{"compound": "Ag2Au2Ge", "space_group": "C2/m", "method": "r2SCAN", "ΔEf [eV/atom]": 0.07}
{"compound": "MgAu2Zn", "space_group": "P63/mmc", "method": "r2SCAN", "electronic density of states at the Fermi level N(EF) [per eV per atom]": 0.34}
{"compound": "Sr2TbCu2GaO7", "space_group": "Ima2, no. 46", "method": "r2SCAN+U", "Bader partial charge averaged over Sr sites [e]": 1.61, "Bader partial charge averaged over Tb sites [e]": 2.19, "Bader partial charge averaged over Cu sites [e]": 1.10, "Bader partial charge averaged over Ga sites [e]": 1.85, "Bader partial charge averaged over O sites [e]": -1.35}
{"compound": "PtCrPaO6", "space_group": "P-31c, no. 163", "method": "r2SCAN", "VB1–VB2 splitting in the spin channel of the VBM [eV]": 0.14}
{"compound": "AgZn6Al", "space_group": "P4/mmm, no. 123", "method": "r2SCAN", "R at λ = 450 nm [%]": 74, "R at λ = 550 nm [%]": 88, "R at λ = 633 nm [%]": 90, "R at λ = 650 nm [%]": 90}
{"compound": "Ta5Ga3", "space_group": "I4/mcm, no. 140", "method": "r2SCAN", "Ta 5d projected DOS at the Fermi level (states/eV per Ta atom)": 0.69, "Ga 4s projected DOS at the Fermi level (states/eV per Ga atom)": 0.012, "Ga 4p projected DOS at the Fermi level (states/eV per Ga atom)": 0.17}
{"compound": "Na6MoBr12", "space_group": "R-3, no. 148", "method": "r2SCAN+rVV10", "cell volume per atom [Å³/atom]": 29.9}
{"compound": "Cr3IrN", "space_group": "Pm-3m", "method": "r2SCAN", "remark": "metallic, and in good metals electrons carry most of the heat", "Pugh's ratio B/G": 1.38, "P-wave velocity VP [km s⁻¹]": 6.10, "transverse sound velocity [km s⁻¹]": 3.70, "Debye sound velocity vD [km s⁻¹]": 4.09, "θD [K]": 536, "minimum lattice thermal conductivity κ_min [W/m-K]": 1.5}
{"compound": "CrFe5Co6", "space_group": "Immm, no. 71", "method": "r2SCAN", "shortest Fe–Co bond length [angstrom]": 2.45, "shortest Cr–Co bond length [angstrom]": 2.48}
{"compound": "LiPuAs2", "space_group": "Pm", "method": "r2SCAN", "electron occupation of the 6d subshell per plutonium atom": 2.3, "electron occupation of the 5f subshell per plutonium atom": 5.3, "mean energy of the filled plutonium 5f states measured from the Fermi level [eV]": -1.13, "electron occupation of the 4s subshell per arsenic atom": 1.5, "mean energy of the filled arsenic 4s states measured from the Fermi level [eV]": -10.41, "electron occupation of the 4p subshell per arsenic atom": 3.6}
{"compound": "Sr3Cu2Si3", "space_group": "Cmcm, no. 63", "method": "r2SCAN", "Sr 4d projected DOS at the Fermi level (states/eV per Sr atom)": 0.46, "Cu 3d projected DOS at the Fermi level (states/eV per Cu atom)": 0.14, "Si 3p projected DOS at the Fermi level (states/eV per Si atom)": 0.68}
{"compound": "Ga7S10", "space_group": "R32, no. 155", "method": "HSE06", "calculated Eg^dir [eV]": 3.41, "calculated band-gap energy (incl. SOC) [eV]": 3.38}
{"compound": "LaFeCoGe2", "space_group": "I-4m2, no. 119", "method": "r2SCAN", "net spin moment [μB per atom]": 0.00}
{"compound": "C4H7ClN2Na2O4S", "space_group": "Imma", "method": "HSE06", "calculated Eg^dir [eV]": 3.85, "calculated band-gap energy (incl. SOC) [eV]": 3.85}
{"compound": "W2AlSi3", "space_group": "P4mm, no. 99", "method": "r2SCAN", "bulk modulus B0 [GPa]": 217}
{"compound": "CaFeRuAs2", "space_group": "I-4m2, no. 119", "method": "r2SCAN", "electron occupation of the 3d subshell per iron atom": 6.7, "mean energy of the filled iron 3d states measured from the Fermi level [eV]": -3.05, "electron occupation of the 4d subshell per ruthenium atom": 7.5, "mean energy of the filled ruthenium 4d states measured from the Fermi level [eV]": -2.78, "electron occupation of the 4s subshell per arsenic atom": 1.7, "mean energy of the filled arsenic 4s states measured from the Fermi level [eV]": -11.98}
{"compound": "C15H10BrClO3S", "space_group": "P-1, no. 2", "method": "r2SCAN+rVV10", "electron DOS effective mass [m0]": 7.8, "effective DOS Nc (T = 300 K) [cm⁻³]": 5.4e+20, "splitting between the lowest and second-lowest conduction bands [eV]": 0.01, "hole eff. mass [m0]": 5.5, "effective hole mass for density of states calculations [m0]": 5.5, "Nv at 300 K [cm⁻³]": 3.2e+20}
{"compound": "Ti2Ta4V", "space_group": "P-1, no. 2", "method": "r2SCAN", "Fermi-level DOS including spin-orbit effects [per eV per atom]": 1.15, "cohesive energy Ec including the spin-orbit interaction [eV/atom]": 6.24}
{"compound": "La10Os2Br15", "space_group": "P-1, no. 2", "method": "r2SCAN+rVV10", "ΔEf [eV/atom]": -1.80}
{"compound": "Ti2CS", "space_group": "P63/mmc", "method": "r2SCAN", "unscreened plasma energy of the conduction electrons [eV]": 2.73, "unscreened plasma energy (minimum over polarisation directions) [eV]": 2.44, "energy of the lowest-lying plasmon [eV]": 9.48, "absorptance averaged over the solar spectrum in the opaque limit [%]": 47, "visible transmittance T_vis at a film thickness of 10 nm [%]": 36, "hyperbolic spectral bandwidth Δ(ħω) [eV]": 0.00}
{"compound": "CaLa2Cu2O6", "space_group": "I4/mmm", "method": "r2SCAN", "average QTAIM atomic volume of Ca [Å3]": 11.0, "average QTAIM atomic volume of La [Å3]": 18.0, "average QTAIM atomic volume of Cu [Å3]": 9.6, "average QTAIM atomic volume of O [Å3]": 12.4}
{"compound": "La5Pb3Se", "space_group": "P63/mcm, no. 193", "method": "r2SCAN", "bulk modulus B0 [GPa]": 53}
{"compound": "C11H12FIN4O3", "space_group": "P1, no. 1", "method": "r2SCAN+rVV10", "C45 [GPa]": 4.6, "C46 [GPa]": 0.2, "C56 [GPa]": 2.2}
{"compound": "InCr2Te4", "space_group": "Fd-3m, no. 227", "method": "r2SCAN+rVV10", "cell volume per atom [Å³/atom]": 28.9}